Computed values

1. freestanding 2H-phase WS2 monolayer with one S atom replaced by C under 2% in-plane biaxial tension: r²SCAN+rVV10 (remark: not checked against measurements) formation energy when neutral (from graphite and α-S) 3.79 eV
2. boron interstitial embedded in the layer of an unsupported 2H-MoTe2 monolayer: r²SCAN+rVV10 (remark: not checked against measurements) formation energy when neutral (from α-B) 1.43 eV